Formula & Symmetry & Functional & Remark & Formation energy referenced to the Pm-3n phases of Nb3S and Nb3Se [meV per atom] \\
\hline
Nb6SeS & Pm-3 & DFT (LDA) & doubtful: it includes the strain energy of another functional's geometry & 6.668 \\